At the r2SCAN+rVV10 level, orthorhombic Dy$_2$ZrS$_5$ [Pnma] shows a shear modulus of 51 GPa and a Young's modulus of 130 GPa.
At the r2SCAN+rVV10 level, orthorhombic Ba$_2$MnS$_3$ [Pnma] shows a shear modulus of 28 GPa and a Young's modulus of 70 GPa.
According to r²SCAN, tetragonal Ba$_2$CuScO$_4$ [P4/mmm] has a shear modulus of 39 GPa and a Young's modulus of 103 GPa.
According to r²SCAN, tetragonal ZrPt$_6$Ga [P4/mmm] has a shear modulus of 83 GPa and a Young's modulus of 223 GPa.
At the r2SCAN+rVV10 level, monoclinic InTeBr [P2$_1$/c] shows a shear modulus of 9 GPa and a Young's modulus of 23 GPa.
According to r²SCAN, CsCl-type LuZn has a shear modulus of 45 GPa and a Young's modulus of 113 GPa.
At the r2SCAN+rVV10 level, orthorhombic IrGeAs [Pmn2$_1$] shows a shear modulus of 115 GPa and a Young's modulus of 282 GPa.
According to r2SCAN+rVV10, rhombohedral Sc$_2$GeTe [R-3m] has a shear modulus of 47 GPa and a Young's modulus of 115 GPa.
At the r2SCAN+rVV10 level, BaIn2Te4 [Cccm] shows a shear modulus of 14 GPa and a Young's modulus of 36 GPa.
At the r²SCAN level, orthorhombic Zr$_3$WN$_6$ [Cmc2$_1$] shows a shear modulus of 81 GPa and a Young's modulus of 213 GPa.
At the r2SCAN+rVV10 level, K4MgF6 [R-3c] shows a shear modulus of 23 GPa and a Young's modulus of 57 GPa.
According to r2SCAN+rVV10, tetragonal Ag$_2$BeSnSe$_4$ [I-42m] has a shear modulus of 17 GPa and a Young's modulus of 47 GPa.
According to r²SCAN, AgBTeS [Cc] has a shear modulus of 22 GPa and a Young's modulus of 60 GPa.
At the r²SCAN level, orthorhombic Sc$_2$Mo [Cmcm] shows a shear modulus of 21 GPa and a Young's modulus of 57 GPa.
At the r2SCAN+rVV10 level, Na2GeS3 [P-1] shows a shear modulus of 14 GPa and a Young's modulus of 35 GPa.
According to r²SCAN, monoclinic Sr$_4$Nb$_5$O$_{15}$ [C2/m] has a shear modulus of 102 GPa and a Young's modulus of 261 GPa.